Calculated properties

orthorhombic Sc3Pt3Zn [Cmcm, no. 63] | r2SCAN meta-GGA | ε_1 at 633 nm: -4.2 | optical dielectric constant (imaginary part, 633 nm): 14
orthorhombic Gd2OSe2 [Pnma, no. 62] | r2SCAN meta-GGA | bulk modulus B: 71 GPa
tetragonal Li2CoI4 [I-42m, no. 121] | r2SCAN+U+rVV10 | shortest Co–I bond length: 2.62 Å | shortest Li–I bond length: 2.74 Å
tetragonal Y5As4P [I4/m, no. 87] | r2SCAN meta-GGA | abs. cross section per particle volume (small sphere in water, 400–700 nm): 12 μm²/μm³ | abs. cross section per particle volume (small sphere in water, 700–1350 nm): 3.8 μm²/μm³
tetragonal Ba3Ga2O6 [I4/mmm, no. 139] | r2SCAN meta-GGA | linear pressure coefficient of E_g: 34.0 meV/GPa | theoretical change in band gap per unit volumetric strain: -3.64 eV | theoretical direct band gap deformation potential ∂E_g,dir/∂ln V: -3.79 eV | bulk modulus: 107 GPa
monoclinic Cd4SiSe6 [Cc, no. 9] | r2SCAN+rVV10 | shortest Si–Se bond length: 2.25 Å | shortest Cd–Se bond length: 2.64 Å
tetragonal BaMgBr4 [I4_1/a, no. 88] | r2SCAN+rVV10 | Mg quadrupolar coupling constant C_Q (absolute value): 2.92 MHz | position of the highest-frequency peak in the magnesium NQR spectrum: 0.875 MHz | electric field gradient V_zz at Br: 13.7 ×10²¹ V/m² | asymmetry parameter of the electric field gradient at Br: 0.62 | Br quadrupolar coupling constant C_Q (absolute value): 102 MHz | position of the highest-frequency peak in the bromine NQR spectrum: 54.2 MHz
tetragonal YSc(AsO4)2 [I-4m2, no. 119] | r2SCAN meta-GGA | shortest As–O bond length: 1.68 Å | shortest Sc–O bond length: 2.21 Å | shortest Y–O bond length: 2.26 Å
NbWZn4 [F-43m] | r2SCAN meta-GGA | niobium 4d density of states at the Fermi energy per eV per niobium atom: 0.63 | tungsten 5d density of states at the Fermi energy per eV per tungsten atom: 0.67 | zinc 3d density of states at the Fermi energy per eV per zinc atom: 0.017
SrPdZn [P63/mmc] | r2SCAN meta-GGA | average Bader charge of Sr: 1.37 e | average Bader charge of Pd: -1.20 e | average Bader charge of Zn: -0.18 e
Rh5ZnAl4 [P4/mmm] | r2SCAN meta-GGA | bulk modulus B: 211 GPa
rhombohedral ThTcCl [R-3m, no. 166] | r2SCAN+rVV10 | formation enthalpy: -1.17 eV atom⁻¹